Crystal  Symmetry  Case  Method  Result
(001) MoAl12 surface  Im-3  3.8 Å film  DFT-LDA  density of states within about 0.2 eV of the Fermi energy 0.698 states/eV per atom
In4Se3S  Cm  two-dimensional structure, 2 layers  r2SCAN+rVV10  calculated min. direct gap 1.533 eV